{"compound": "NiGa", "space_group": "Pm-3m", "system": "(111) surface, 16.6 Å slab, relaxed in the 1×1 cell, cut between atomic planes 0.83 Å apart, with Ga outermost on one side and Ni on the other, on the side cut with Ni outermost, for the Ni atom 1.24 Å below the outermost atom", "method": "DFT (r2SCAN)", "outward displacement from the ideal bulk position [Å]": 0.12, "magnitude of the lateral shift from the unrelaxed bulk position [Å]": 0.00, "Bader charge [e]": -0.19, "nearest Ni–Ga separation [Å]": 2.535}
{"compound": "titanium nitride", "space_group": "Fm-3m, no. 225", "system": "open step along [11-2] on the Ti-terminated (111) surface, unreconstructed, one layer high, from the vicinal (243) surface with terraces 8.9 Å wide, lowest-energy edge termination in PBEsol at midway chemical potentials, whose least coordinated atom is Ti with 3 neighbours, with 1 more N atom per period than the crystal and its terraces would have, mean over the Ti atoms with 3 neighbours within 2.53 Å", "method": "DFT (PBEsol)", "displacement u⊥ from the bulk lattice site (normal to the vicinal plane, positive outwards) [Å]": -0.14, "average bond length change relative to bulk [%]": -5.0, "centre of gravity of the occupied d states referenced to the Fermi energy [eV]": -2.67}
{"compound": "platinum", "space_group": "Fm-3m, no. 225", "system": "[010]-oriented step edge on the (100) face, unreconstructed monolayer-high step modeled by a (501) vicinal slab with 9.8 Å terraces, at the Pt site having 9 neighbors within a radius of 3.32 Å", "method": "DFT (PBEsol)", "displacement u⊥ from the bulk lattice site (normal to the vicinal plane, positive outwards) [Å]": 0.15, "average bond length change relative to bulk [%]": 0.1, "centre of gravity of the occupied d states referenced to the Fermi energy [eV]": -2.64}
{"compound": "W", "space_group": "Im-3m", "system": "step along [01-1] (that of faces tilted towards (111)) on the (211) surface, unreconstructed, one layer high, from the vicinal (322) surface with terraces 9.1 Å wide, for the W atom with 7 neighbours within 3.28 Å", "method": "DFT (PBEsol)", "displacement u⊥ from the bulk lattice site (normal to the vicinal plane, positive outwards) [Å]": -0.27, "average bond length change relative to bulk [%]": -4.5, "centre of gravity of the occupied d states referenced to the Fermi energy [eV]": -2.15}
{"compound": "zirconium diboride(10-11) slab", "space_group": "P6/mmm, no. 191", "system": "AlB2-type structure, 17.4 Å slab, relaxed in the 1×1 cell, cut between atomic planes 1.45 Å apart, with B outermost on both sides, for the Zr atom 2.43 Å below the outermost atom", "method": "DFT (r2SCAN)", "outward displacement from the ideal bulk position [Å]": -0.03, "magnitude of the lateral shift from the unrelaxed bulk position [Å]": 0.01, "Bader charge [e]": 1.63, "nearest Zr–B separation [Å]": 2.431}
{"compound": "RuTi(110) slab", "space_group": "Pm-3m, no. 221", "system": "17.3 Å slab model cleaved across an interlayer gap of 2.17 Å, relaxed with (1×1) periodicity, each face ending in Ru and Ti, Ti atom nearest the vacuum", "method": "DFT (r2SCAN)", "outward displacement from the ideal bulk position [Å]": 0.00, "magnitude of the lateral shift from the unrelaxed bulk position [Å]": 0.00, "Bader charge [e]": 1.22, "nearest Ti–Ru separation [Å]": 2.663}
{"compound": "vanadium trialuminide(110) slab", "space_group": "I4/mmm, no. 139", "system": "D0₂₂ structure, 15.9 Å slab relaxed in the 1×1 surface cell, cleaved between planes 1.32 Å apart, one face terminated by Al alone and the other by V and Al, outermost Al atom on the V+Al face", "method": "DFT (r2SCAN)", "remark": "r2SCAN probably overstates the clean faces' magnetism", "outward displacement from the ideal bulk position [Å]": 0.16, "magnitude of the lateral shift from the unrelaxed bulk position [Å]": 0.00, "Bader charge [e]": -0.03, "nearest Al–V separation [Å]": 2.657, "on-site magnetic moment m [μ_B]": 0.04}
{"compound": "Cu3Pd(100) slab", "space_group": "Pm-3m, no. 221", "system": "L12 structure, 18.4 Å slab, relaxed in the 1×1 cell, cut between atomic planes 1.84 Å apart, with Cu outermost on one side and Cu and Pd on the other, on the side cut with Cu outermost, for the Cu atom 1.78 Å below the outermost atom", "method": "DFT (r2SCAN)", "outward displacement from the ideal bulk position [Å]": 0.02, "magnitude of the lateral shift from the unrelaxed bulk position [Å]": 0.00, "Bader charge [e]": 0.14, "shortest Cu-Cu interatomic distance [Å]": 2.559}